DFT results

Calculations on Y7Zr (space group Fm-3m) with r2SCAN yield a ΔHf of 0.12 eV/atom.
Calculations on orthorhombic Sr2YGaS5 (space group Cmc21) with r2SCAN yield a ΔHf of -2.02 eV/atom.
With r2SCAN, we obtain for tetragonal SrZn2Ga2 (space group I4/mmm) a ΔHf of -0.42 eV/atom.
With r2SCAN, we obtain for tetragonal Sr2AgGa3Ge4 (space group P-4m2) a ΔHf of -0.35 eV/atom.
Calculations on monoclinic Zr2Pt2Zn3 (space group C2/m) with r2SCAN yield a ΔHf of -0.78 eV/atom.
With r2SCAN+rVV10, we obtain for trigonal PbHoInBr6 (space group P-31c) a ΔHf of -1.43 eV/atom.
With r2SCAN+U+rVV10, we obtain for rhombohedral Rb2MoCl6 (space group R-3m) a ΔHf of -1.71 eV/atom. When Rb2MoCl6 (Fm-3m) is measured, the formation enthalpy is -1479 kJ/mol (single crystal, 298 K).
With r2SCAN, we obtain for monoclinic Hf5VN6 (space group C2/m) a ΔHf of -1.79 eV/atom.